Computed values

Task: estimate the r2SCAN+D3(BJ) result for a neutral Y interstitial in beta-Y2Si2O7 (C2/m) (33-atom cell, from the pure elements) (remark: doubtful: it includes the strain energy of another functional's geometry).
Answer: energy of formation 3.43 eV

Task: estimate the PBE+D3(BJ) result for a neutral S vacancy (V_S) in Ga4SSeTe2 (P3m1) (32-site supercell, all Δμ = 0 relative to the elemental phases).
Answer: energy of formation 3.39 eV

Q: What does WC give for the (100) facet of NbTa5 (P2/m) (slab thickness = 11.3 Å)?
A: The electronic DOS g(EF) is 1.116 states/eV per atom.

Q: What does GGA-PBEsol give for the (11-20) facet of Ga2NP (P3m1) (slab thickness = 3.5 Å)?
A: The average nearest-neighbour interatomic distance is 1.941 Å, the height difference between the highest and lowest nuclei in the film is 2.731 Å and the minimum distance between any two atoms is 1.824 Å.